DFT results

rhombohedral ZnFe<sub>4</sub> [R-3m], (10-14) surface
functional: r²SCAN
work function: 3.77 eV

D03 GaFe<sub>3</sub>, (210) surface
functional: r²SCAN
work function: 4.36 eV

rhombohedral ZnBe<sub>3</sub>Ta<sub>2</sub> [R-3m], (02-21) surface
functional: r²SCAN+rVV10
work function: 4.15 eV

Nd5CuBi3 [P63/mcm], (0001) surface
functional: r²SCAN+rVV10
work function: 2.93 eV